scalar-relativistic r2SCAN run on isolated neutral Ta–Ta atom pair, lowest electronic state found, spin-unrestricted finished: ⟨S²⟩(R = 1.5 Å) = 0.00, ⟨S²⟩(R = 1.6 Å) = 2.00, ⟨S²⟩(R = 1.8 Å) = 1.42, ⟨S²⟩(R = 2 Å) = 1.34
scalar-relativistic r2SCAN run on an isolated pair of neutral Xe and Bi atoms, lowest electronic state found, spin-unrestricted finished: ⟨S²⟩(R = 1.5 Å) = 0.76, ⟨S²⟩(R = 1.6 Å) = 0.76, ⟨S²⟩(R = 1.8 Å) = 0.76, ⟨S²⟩(R = 2 Å) = 0.75, ⟨S²⟩(R = 2.2 Å) = 0.75, ⟨S²⟩(R = 2.4 Å) = 0.75
scalar-relativistic r2SCAN run on isolated neutral In–La atom pair, lowest electronic state found, spin-unrestricted finished: ⟨S²⟩(R = 0.8 Å) = 6.01, ⟨S²⟩(R = 0.9 Å) = 6.01, ⟨S²⟩(R = 1 Å) = 0.00, ⟨S²⟩(R = 1.1 Å) = 0.00, ⟨S²⟩(R = 1.2 Å) = 0.00, ⟨S²⟩(R = 1.3 Å) = 0.00
scalar-relativistic r2SCAN run on an isolated pair of neutral H and Sc atoms, lowest electronic state found, spin-unrestricted finished: ⟨S²⟩(R = 1.2 Å) = 0.00, ⟨S²⟩(R = 1.3 Å) = 0.00, ⟨S²⟩(R = 1.4 Å) = 2.00
scalar-relativistic r2SCAN run on isolated neutral Ar–Xe atom pair, lowest electronic state found, spin-unrestricted finished: ⟨S²⟩(R = 1.2 Å) = 2.00, ⟨S²⟩(R = 1.3 Å) = 2.00, ⟨S²⟩(R = 1.4 Å) = 0.00, ⟨S²⟩(R = 1.5 Å) = 0.00, ⟨S²⟩(R = 1.6 Å) = 0.00, ⟨S²⟩(R = 1.8 Å) = 0.00
scalar-relativistic r2SCAN run on an isolated pair of neutral K and Os atoms, lowest electronic state found, spin-unrestricted finished: ⟨S²⟩(R = 1.3 Å) = 0.76, ⟨S²⟩(R = 1.4 Å) = 0.75, ⟨S²⟩(R = 1.5 Å) = 0.75, ⟨S²⟩(R = 1.6 Å) = 0.76, ⟨S²⟩(R = 1.8 Å) = 0.77, ⟨S²⟩(R = 2 Å) = 3.81
scalar-relativistic r2SCAN run on isolated neutral Kr–Ru atom pair, lowest electronic state found, spin-unrestricted finished: ⟨S²⟩(R = 0.8 Å) = 0.00, ⟨S²⟩(R = 0.9 Å) = 0.00, ⟨S²⟩(R = 1 Å) = 0.00, ⟨S²⟩(R = 1.1 Å) = 2.01, ⟨S²⟩(R = 1.2 Å) = 2.01, ⟨S²⟩(R = 1.3 Å) = 2.01
scalar-relativistic r2SCAN run on isolated neutral C–Si atom pair, lowest electronic state found, spin-unrestricted finished: ⟨S²⟩(R = 0.07 Å) = 2.00, ⟨S²⟩(R = 0.1 Å) = 2.00, ⟨S²⟩(R = 0.125 Å) = 2.00, ⟨S²⟩(R = 0.15 Å) = 0.01, ⟨S²⟩(R = 0.2 Å) = 0.00, ⟨S²⟩(R = 0.25 Å) = 0.00
scalar-relativistic r2SCAN run on an isolated pair of neutral He and Sb atoms, lowest electronic state found, spin-unrestricted finished: ⟨S²⟩(R = 2.4 Å) = 3.75, ⟨S²⟩(R = 2.6 Å) = 3.75, ⟨S²⟩(R = 2.8 Å) = 3.75, ⟨S²⟩(R = 3 Å) = 3.75, ⟨S²⟩(R = 3.25 Å) = 3.75
scalar-relativistic r2SCAN run on isolated neutral Be–Re atom pair, lowest electronic state found, spin-unrestricted finished: ⟨S²⟩(R = 0.45 Å) = 0.75, ⟨S²⟩(R = 0.5 Å) = 0.75, ⟨S²⟩(R = 0.6 Å) = 0.75, ⟨S²⟩(R = 0.7 Å) = 0.75, ⟨S²⟩(R = 0.8 Å) = 0.76, ⟨S²⟩(R = 0.9 Å) = 0.76
scalar-relativistic r2SCAN run on isolated neutral Kr–Rb atom pair, lowest electronic state found, spin-unrestricted finished: ⟨S²⟩(R = 2.2 Å) = 0.75, ⟨S²⟩(R = 2.4 Å) = 0.75, ⟨S²⟩(R = 2.6 Å) = 0.75, ⟨S²⟩(R = 2.8 Å) = 0.75, ⟨S²⟩(R = 3 Å) = 0.75, ⟨S²⟩(R = 3.25 Å) = 0.75
scalar-relativistic r2SCAN run on isolated neutral Zr–Pb atom pair, lowest electronic state found, spin-unrestricted finished: ⟨S²⟩(R = 1.4 Å) = 2.02, ⟨S²⟩(R = 1.5 Å) = 2.02, ⟨S²⟩(R = 1.6 Å) = 2.02, ⟨S²⟩(R = 1.8 Å) = 2.03, ⟨S²⟩(R = 2 Å) = 2.06, ⟨S²⟩(R = 2.2 Å) = 0.77
scalar-relativistic r2SCAN run on isolated neutral Si–Ge atom pair, lowest electronic state found, spin-unrestricted finished: ⟨S²⟩(R = 1.8 Å) = 2.01, ⟨S²⟩(R = 2 Å) = 2.01
scalar-relativistic r2SCAN run on isolated neutral Na–S atom pair, lowest electronic state found, spin-unrestricted finished: ⟨S²⟩(R = 0.4 Å) = 3.75, ⟨S²⟩(R = 0.45 Å) = 0.76, ⟨S²⟩(R = 0.5 Å) = 0.77, ⟨S²⟩(R = 0.6 Å) = 0.76, ⟨S²⟩(R = 0.7 Å) = 0.76, ⟨S²⟩(R = 0.8 Å) = 0.76
scalar-relativistic r2SCAN run on isolated neutral Co–Ir atom pair, lowest electronic state found, spin-unrestricted finished: ⟨S²⟩(R = 0.8 Å) = 2.12, ⟨S²⟩(R = 0.9 Å) = 2.14, ⟨S²⟩(R = 1 Å) = 2.14, ⟨S²⟩(R = 1.1 Å) = 2.13, ⟨S²⟩(R = 1.2 Å) = 2.00, ⟨S²⟩(R = 1.3 Å) = 2.01
scalar-relativistic r2SCAN run on isolated neutral Mg–Os atom pair, lowest electronic state found, spin-unrestricted finished: ⟨S²⟩(R = 0.6 Å) = 0.00, ⟨S²⟩(R = 0.7 Å) = 1.83, ⟨S²⟩(R = 0.8 Å) = 1.72, ⟨S²⟩(R = 0.9 Å) = 0.57, ⟨S²⟩(R = 1 Å) = 0.00, ⟨S²⟩(R = 1.1 Å) = 0.00